DFT results

compound & symmetry & system & functional & remark & result \\
\hline
MgO & - & defect pair of sodium at the magnesium position and aluminum at the magnesium position, charge 0, atom: Na with 6 O at 2.21 to 2.22 Å, part of the defect & PBEsol ΔSCF on r2SCAN geometries & such values missed their lab check, which had only other elements & Na 1s XPS chemical shift vs. Na on the Mg site (q = -1) 0.40 eV \\
CaF$_2$ & #225 & defect pair of oxygen at the fluorine position and sodium at the calcium position, charge +2, atom: Na with 5 F at 2.12 to 2.56 Å and 1 O at 2.27 Å, part of the defect & HSE06 ΔSCF on r2SCAN geometries & such values missed their lab check, which had only other elements; HSE06 may give another structure & Na 1s XPS chemical shift vs. Na on the Ca site (q = -1) 1.65 eV \\
α-quartz SiO2 & P3221 & Hf on Si's site next to interstitial Na, charge +1, atom: Na with 6 O at 2.23 to 2.48 Å and 2 Si at 2.81 to 2.87 Å, part of the defect & r2SCAN ΔSCF & such values missed their lab check, which had only other elements & Na 1s BE shift referenced to the Na_i defect with charge +1 0.01 eV; initial-state component of the Na 1s XPS chemical shift, referenced to the sodium interstitial in the +1 charge state 0.03 eV; final-state screening term in ΔE$_B$(Na 1s) relative to Na_i(q = +1) -0.02 eV \\